Calculations on Cl_N in tetragonal Mn7PdN2 (P4/mmm, #123) (substitution level 1/8) with hybrid DFT (HSE06) yield a maximum local spin moment of 4.158 Bohr magnetons.

Calculations on Zn_Ga[0] in hexagonal SrZn3Ga2 (P6/mmm, #191) (calculated in a cell of 36 atoms) with optPBE-vdW yield a density of electronic states g(E) within roughly 0.4 eV on either side of the Fermi level of 0.336 states/eV per atom.

Calculations on orthorhombic ordered Cd0.8Zn0.2S (Imm2, #44) with PET-OMAD-S (machine-learned potential) yield a formation energy of -0.7 eV/atom.

Calculations on Sn_Sb (site 2 of 3) in triclinic BiSb3Se4Te2 (P1, #1) (substitution level 1/9) with BEEF-vdW yield a substitution energy of -0.1 eV.

With hybrid DFT (HSE06), we obtain for the (0001) surface of Pt3Al2 (P63/mmc) (19.4 Å film) a calculated band gap of 0.0 eV.

With r2SCAN+D3(BJ), we obtain for Ir_Ta in orthorhombic Ta2O5 (Cmmm, #65) (substitution level 1/8) a net μ_spin per cell of 2 Bohr magnetons.

Calculations on Lu_i[0] in monoclinic Lu2ZnO4 (C2/m, #12) (calculated in a cell of 28 atoms) with r2SCAN+D3(BJ) yield a net μ_spin per cell of 1 Bohr magnetons and a maximum local spin moment of 0.063 Bohr magnetons.

With r2SCAN+rVV10, we obtain for trigonal TiSi2NbC4 (P3m1, #156) a density of electronic states g(E) within roughly 0.4 eV on either side of the Fermi level of 0.257 states/eV per atom.